DFT results

| Crystal | Case | Method | Remark | High-frequency relative permittivity ε∞ perpendicular to c | ε∞,∥ |
|---|---|---|---|---|---|
| wurtzite AlN co-doped with Mg (8.33% of cation sites) and Zr (8.33% of cation sites) | film orientation (0001), +3% biaxial strain, Al40Mg4Zr4N48 simulation cell, one quasi-random structure | DFT-LDA | the same calculation in r2SCAN+rVV10 missed its lab check | 4.97 | 5.26 |
| wurtzite Al0.67Sc0.33N with B on 16.7% of the cation sites | (0001) film at -2% biaxial strain, one quasi-random Al24Sc16B8N48 cell | r2SCAN+rVV10 | this method missed its lab check | 5.31 | 5.36 |